Computed values

Task: estimate the rev-vdW-DF2 result for Al/Ir-terminated IrAl(110) with adsorbed cyclo-CCHCHCHCH.
Answer: shortest C–Ir bond length between adsorbate and surface 2.10 angstrom, shortest C–Al bond length between adsorbate and surface 2.26 angstrom, d_max(C-C) within the adsorbate 1.49 angstrom and largest C-H bond length inside the adsorbate 1.10 angstrom

Task: estimate the DFT-HSE06 result for a Re dopant on a Ga site in hexagonal GaN (ground-state structure at each charge state q) (remark: not checked against measurements).
Answer: ε(+2/+1) − E_VBM at ΔV/V = -1.5% (hydrostatic) 1.987 eV, ε(+2/+1) − E_VBM at ΔV/V = +1.5% (hydrostatic) 2.036 eV, (+2/+1) charge transition level above the VBM at -2% biaxial strain in the (001) plane 1.927 eV, (+2/+1) charge transition level above the VBM at +2% biaxial strain in the (001) plane 1.966 eV, CTL (+2/+1) from the valence band edge at -1% strain, [100] uniaxial loading, most favourable orientation 1.953 eV and CTL (+2/+1) from the valence band edge at +1% strain, [100] uniaxial loading, most favourable orientation 1.982 eV

Task: estimate the LAK on r²SCAN geometries result for an In atom (neighbours O at 2.06, 2.10 and 2.26 Å; nearest metal Zn at 2.76 Å; 2.35 Å from the defect) with the most spin in its sphere at an O vacancy holding one H (charge 0; as H on metal; the missing O was bonded to 2 In and 1 Zn; nearest metals Zn at 1.7 Å, In at 2.3 Å, In at 2.4 Å, Ga at 3.2 Å and Ga at 3.7 Å) in amorphous InGaZnO4 of low density (4.75 g/cm³) (remark: not checked against measurements; a learned potential made the glass; the isotropic part lacks core polarization; this form is never the stable one in HSE06).
Answer: A_iso(¹¹⁵In) 4812 MHz, smallest-magnitude principal value of the ¹¹⁵In hyperfine tensor 4727 MHz, principal ¹¹⁵In hyperfine coupling constant of intermediate magnitude 4733 MHz and ¹¹⁵In hyperfine interaction along the principal axis of strongest coupling 4976 MHz

Q: What does LAK on r²SCAN geometries give for a Ga atom (bonded to 4 O; 2.39 Å from the defect) at an O vacancy holding one H (charge -1; as H on metal; the missing O was bonded to 3 Ga; nearest metals Ga at 1.8 Å, Ga at 2.4 Å, Ga at 2.5 Å, Ga at 2.6 Å and Zn at 3.0 Å) in amorphous Ga-Zn oxide (Ga:Zn = 2:1) (remark: such values missed their lab check; a learned potential made the glass; metals trap two of the electrons, and in HSE06 such forms are almost never as stable as charge +1; the sign means little, as η is near 1)?
A: The quadrupole interaction constant C_Q of the ⁷¹Ga nucleus is 11.5 MHz.